DFT results

- clean (0001) surface of ruthenium, C atom (in CH3N; bonded to 3 H and N) of the adsorbed product of the step NMe2* → NMe* + CH3* (earlier: NMe2 is adsorbed alone), coverage 0.99 per nm²: RPBE ΔSCF on r2SCAN+rVV10 geometries (remark: its lab check passed, but had no case like this; the product may have lower forms) core-level C 1s binding energy (from the Fermi level, calibrated to one measured line) 285.18 eV
- clean (111) surface of iridium, C atom (bonded to 3 F and C; C-F 1.34 to 1.35 Å, C-C 1.52 Å) of intact adsorbed hexafluoroacetylacetone (enol), coverage 0.98 per nm²: PBEsol ΔSCF on r2SCAN+rVV10 geometries (remark: its lab check passed, but had no case like this) core-level C 1s binding energy (from the Fermi level, calibrated to one measured line) 291.24 eV
- a-SiO2 (4.1 F/nm²), C atom (in CH3AlCl; bonded to 3 H and Al) of reacted AlMe2Cl (split into CH3AlCl (on O) and CH3 (on Si)), coverage 0.69 per nm²: HSE06 ΔSCF on r2SCAN+rVV10 geometries (remark: its lab check passed, but had no case like this; one small patch, and a learned potential made the glass; the surface is metastable, as it has a lower form; other products may be lower) core-level C 1s binding energy (from the vacuum level of the adsorbate-free surface, calibrated to one measured line) 289.43 eV
- bare, distorted (100) surface of cubic TaN, C atom (bonded to 3 H and Si; one of 3 alike) of intact adsorbed SiMe3(NMe2), coverage 0.65 per nm²: PBEsol ΔSCF on r2SCAN+rVV10 geometries (remark: its lab check passed, but had no case like this; the thin slab distorts; the surface is metastable, as it has a lower form; the slab is probably too thin, so it may be 0.4 eV off; at best metastable, as a reacted form is lower; the hole is probably overscreened in this small cell) core-level C 1s binding energy (from the Fermi level, calibrated to one measured line) 285.31 eV
- clean Si-Co-Si trilayer-terminated CoSi2(111), C atom (in C4H10Ga; bonded to 3 H and C; one of 2 alike) of reacted GaEt3 (split into C4H10Ga (on Co and Si) and C2H5 (on Si)), coverage 0.91 per nm²: PBEsol ΔSCF on r2SCAN+rVV10 geometries (remark: its lab check passed, but had no case like this; other products may be lower) core-level C 1s binding energy (from the Fermi level, calibrated to one measured line) 284.05 eV
- HfO2(-111) (monoclinic, hydroxylated, 2.3 terminal OH nm⁻² + 2.3 bridging OH nm⁻²), C atom (in C8H13HfO; bonded to 3 C and Hf) of the adsorbed product of the step O-H* + Hf(MeCp)2Me(OMe) → O-Hf(MeCp)Me(OMe)* + MeCpH, coverage 0.76 per nm²: HSE06 ΔSCF on r2SCAN+rVV10 geometries (remark: its lab check passed, but had no case like this; the product may have lower forms) core-level C 1s binding energy (from the vacuum level of the adsorbate-free surface, calibrated to one measured line) 289.92 eV
- bare AlN(10-10), C atom (bonded to 3 H and Si; one of 3 alike) of intact adsorbed SiMe3(NMe2), coverage 1.08 per nm²: PBEsol ΔSCF on r2SCAN+rVV10 geometries (remark: its lab check passed, but had no case like this; at best metastable, as a reacted form is lower) core-level C 1s binding energy (from the vacuum level of the adsorbate-free surface, calibrated to one measured line) 289.16 eV
- (2×1)-reconstructed Si0.5Ge0.5(100) with each dimer atom capped by a single H, C atom (in C4H12HfO4; bonded to 3 H and O; C-O 1.46 Å) of reacted Hf(OMe)4 (inserted into a surface Ge-Si bond), coverage 0.82 per nm²: r2SCAN ΔSCF on r2SCAN+rVV10 geometries (remark: its lab check passed, but had no case like this; one random arrangement of the alloy; other products may be lower; less sure, as electrons probably drifted into a level that the hole pulls down) core-level C 1s binding energy (from the vacuum level of the adsorbate-free surface, calibrated to one measured line) 291.53 eV
- gaseous 1-ethylcyclopentadiene (EtCpH), C atom (bonded to H and 2 C; C-C 1.35 to 1.46 Å; the higher in binding energy of 2 such), isolated molecule: HSE06 ΔSCF on r2SCAN+rVV10 geometries core-level C 1s binding energy (from the vacuum level, calibrated to one measured line) 290.15 eV, core-level C 1s binding-energy shift (relative to C bonded to 4 H in gaseous CH4) -0.69 eV
- bare (001) surface of C54-TiSi2, C atom (in C4H10Ga; bonded to 3 H and C; one of 2 alike) of reacted GaEt3 (split into C4H10Ga (on Si and Ti) and C2H5 (on Si and Ti)), coverage 0.64 per nm²: PBEsol ΔSCF on r2SCAN+rVV10 geometries (remark: its lab check passed, but had no case like this; the thin slab distorts; the surface is metastable, as it has a lower form; other products may be lower) core-level C 1s binding energy (from the Fermi level, calibrated to one measured line) 285.24 eV
- amorphous Al2O3 surface with OH at an areal density of 7.2 nm⁻², C atom (bonded to 3 H and C) of intact adsorbed acetic acid, coverage 0.90 per nm²: r2SCAN ΔSCF on r2SCAN+rVV10 geometries (remark: one small patch, and a learned potential made the glass; the surface is metastable, as it has a lower form) core-level C 1s binding energy (from the vacuum level of the adsorbate-free surface, calibrated to one measured line) 291.22 eV
- H–Si(100)(2×1) with one Si–H bond per dimer atom, C atom (in C3H9HfO3; bonded to 3 H and O; one of 3 alike) of the adsorbed product of the step Si-H* + Hf(OMe)4 → Si-Hf(OMe)3* + MeOH, coverage 0.85 per nm²: PBEsol ΔSCF on r2SCAN+rVV10 geometries (remark: its lab check passed, but had no case like this; the product may have lower forms) core-level C 1s binding energy (from the vacuum level of the adsorbate-free surface, calibrated to one measured line) 291.52 eV
- clean (110) surface of tantalum, C atom (in C2H5S; bonded to 3 H and C) of reacted EtSH (split into C2H5S (on Ta) and H (on Ta)), coverage 0.81 per nm²: r2SCAN ΔSCF on r2SCAN+rVV10 geometries (remark: its lab check passed, but had no case like this; other products may be lower) core-level C 1s binding energy (from the Fermi level, calibrated to one measured line) 285.13 eV
- bare TiN(100) surface, C atom (bonded to 2 C, and to Ti of the surface; one of 2 alike) of intact adsorbed 3-hexyne, coverage 0.86 per nm²: r2SCAN ΔSCF on r2SCAN+rVV10 geometries (remark: its lab check passed, but had no case like this; a bond of the surface opens) core-level C 1s binding energy (from the Fermi level, calibrated to one measured line) 283.16 eV
- bare RuAl(110) surface, C atom (bonded to 3 H and C) of intact adsorbed acetylacetone (enol), coverage 1.00 per nm²: r2SCAN ΔSCF on r2SCAN+rVV10 geometries (remark: its lab check passed, but had no case like this) core-level C 1s binding energy (from the Fermi level, calibrated to one measured line) 284.86 eV
- clean (110) surface of molybdenum, C atom (in C4H10Ga; bonded to 3 H and C; C-C 1.53 Å) of reacted GaEt3 (split into C4H10Ga (on Mo) and C2H5 (on Mo)), coverage 0.89 per nm²: r2SCAN ΔSCF on r2SCAN+rVV10 geometries (remark: its lab check passed, but had no case like this; other products may be lower; a charge-transfer final state, so the main line may lie higher) core-level C 1s binding energy (from the Fermi level, calibrated to one measured line) 284.68 eV